We ran DFT-PBEsol on ZnPbBaO2Br2 in Cm and found that its lowest zone-center optical phonon frequency (negative if imaginary) is 54.48 1/cm, its relative permittivity ε_r (electronic contribution, averaged over directions) is 4.814 and its directionally averaged long-wavelength refractive index is 2.194.
When WZn2MgN4 in I-42m is calculated with SOGGA11 (remark: doubtful), the electron band mass is 0.68 m0.
When TaScO4 in I-4m2 is calculated with PET-OMAD-S (machine-learned potential) (remark: without LO-TO splitting), the highest phonon wavenumber at q = 0 (without LO–TO splitting) is 667 1/cm.
When HfSeTe in P3m1 (pressure: 3 GPa) is calculated with DFT (LDA), the near-Fermi-level density of states (DOS, window half-width ≈ 0.2 eV) is 0.238 states/eV per atom and the average Fermi velocity is 4.025 10⁵ m/s.
When SnGe5Si2 in Cmm2 (+3% biaxial strain parallel to (001)) is calculated with vdW-DF2, the volume is 27.6 Å^3/atom.
When Al2Na2STeSe2 in C2 is calculated with DFT-PBEsol, the G_H is 8.55 GPa, the VRH-averaged elastic modulus E is 23.34 GPa, the Voigt-Reuss-Hill Poisson ratio ν_VRH is 0.365, the polycrystalline longitudinal elastic wave velocity v_l is 3.498 km/s and the aggregate shear-wave velocity V_S is 1.615 km/s.
When ScNiAs in F-43m (-1.5% biaxial strain in the (001) plane, other dimensions held) is calculated with DFT (LDA), the strain energy E_s is 7.843 meV/atom and the average of the two in-plane principal stresses (tension taken as positive) is -5.413 GPa.
When InCuTi4C2 in P-6m2 is calculated with PET-OMAD-S (machine-learned potential) (remark: without LO-TO splitting), the highest phonon wavenumber at q = 0 (without LO–TO splitting) is 642 1/cm.